{"formula": "amorphous SiO2 with 4.1 OH per nm²", "case": "reaction O-[C2H6ClSi]* + Hf(NMe2)4 → O-Hf(NMe2)3* + [C2H6ClSi]NMe2 (Hf(NMe2)4 = tetrakis(dimethylamido)hafnium) at a full inhibitor layer of dichlorodimethylsilane (bound by SiMe2Cl2 + H* → SiC2H6Cl* + HCl; 2.8 per nm²), 1.45 nm² cell", "xc": "r2SCAN+rVV10", "remark": "an unconfirmed saddle; one patch of a glass that a learned potential made; the slab has a lower form", "transition-state Bader charge of the reacting O atom [e]": -1.68, "transition-state Bader charge of the reacting Si atom [e]": 2.94, "transition-state Bader charge of the reacting Hf atom [e]": 2.45, "transition-state Bader charge of the reacting N atom [e]": -1.23}